DFT results

## Sc$_2$Ge$_2$Te$_5$ [P$\bar{3}$m1]
r2SCAN+rVV10 results
magnetic moment: 0.0 μB per atom

## Cu$_3$GaIr$_4$Os$_2$Ta$_2$S$_{16}$ [I$\bar{4}$2m]
HSE06 results
magnetic moment: 0.0 μB per atom

## YZr$_2$NbO$_8$ [I$\bar{4}$2m]
r²SCAN results
magnetic moment: 0.0 μB per atom

## Ca$_3$MoO$_5$ [Cmcm]
r2SCAN+U results
magnetic moment: 0.0 μB per atom

## Zr$_2$Te$_5$ [P6$_3$/mmc]
r2SCAN+rVV10 results
magnetic moment: 0.0 μB per atom

## CaCu$_2$O$_3$ [C2/c]
r2SCAN+U results
magnetic moment: 0.0 μB per atom

## SnSb2O7 [P21/c]
r2SCAN+rVV10 results
magnetic moment: 0.0 μB per atom

## CuSc2O3(TeO3) [Pca21]
r2SCAN+rVV10 results
remark: the magnetic order is undecided
magnetic moment: 0.1 μB per atom

## NiAs$_2$S$_4$ [R$\bar{3}$m]
r2SCAN+rVV10 results
magnetic moment: 0.0 μB per atom

## YAl$_3$N$_4$ [Pca2$_1$]
r²SCAN results
magnetic moment: 0.0 μB per atom

## Al$_2$HfS$_5$ [Cmc2$_1$]
r2SCAN+rVV10 results
magnetic moment: 0.0 μB per atom

## GaSi [F$\bar{4}$3m]
r²SCAN results
magnetic moment: 0.0 μB per atom

## HgMn4Te4 [I4/mmm]
HSE06 results
magnetic moment: 0.0 μB per atom

## ZnAlN [P6$_3$/mmc]
r²SCAN results
magnetic moment: 0.0 μB per atom

## InSe [I4/mcm]
r2SCAN+rVV10 results
magnetic moment: 0.0 μB per atom

## NbMoO$_3$BrF$_4$ [P$\bar{1}$]
rev-vdW-DF2 results
magnetic moment: 0.0 μB per atom

## TiNb$_2$Mn$_4$Al [P4/mmm]
r²SCAN results
magnetic moment: 1.0 μB per atom

## InSi$_2$Sb [P4$_1$2$_1$2]
r2SCAN+rVV10 results
magnetic moment: 0.0 μB per atom

## Ni$_3$Si$_4$O$_{10}$(O$_2$)$_2$ [P$\bar{1}$]
r2SCAN+U results
magnetic moment: 0.0 μB per atom

## barium rhodate [Pnma]
r²SCAN results
remark: the magnetic order is undecided
magnetic moment: 0.0 μB per atom

## Au$_5$BO$_4$ [P2/c]
r²SCAN results
magnetic moment: 0.0 μB per atom

## Ge$_2$N [P$\bar{3}$]
r²SCAN results
magnetic moment: 0.0 μB per atom

## LaTaCuSi [P4/nmm]
r²SCAN results
remark: the magnetic order is undecided
magnetic moment: 0.0 μB per atom

## BiSnCl$_5$ [Cc]
r2SCAN+rVV10 results
magnetic moment: 0.0 μB per atom

## NaLaFeO$_4$ [P4/nmm]
r2SCAN+U results
remark: the magnetic order is undecided
magnetic moment: 0.6 μB per atom

## Li$_5$Cd$_4$Al$_2$VS$_{12}$ [P$\bar{4}$]
r²SCAN results
magnetic moment: 0.0 μB per atom

## LuScOsAu [P4/nmm]
r²SCAN results
magnetic moment: 0.0 μB per atom

## LuIrO4 [Pnnm]
r²SCAN results
magnetic moment: 0.0 μB per atom

## LaLuMg$_2$ [Fm$\bar{3}$m]
r²SCAN results
magnetic moment: 0.0 μB per atom

## MnGaB [C2/m]
r²SCAN results
magnetic moment: 0.4 μB per atom

## Na$_2$SrSi$_4$ [I$\bar{4}$2m]
r²SCAN results
magnetic moment: 0.0 μB per atom

## La$_4$Y$_4$Sc$_7$AlO$_{24}$ [P1]
r²SCAN results
magnetic moment: 0.0 μB per atom